Simulation summary

[DFT-r2SCAN] GaBe2GeSiN5 (Cmc21, orthorhombic): calculated E_g = 3.38 eV
[DFT-r2SCAN] AlZnNi2 (Fm-3m, cubic): atomic volume = 11.7 Å³ per atom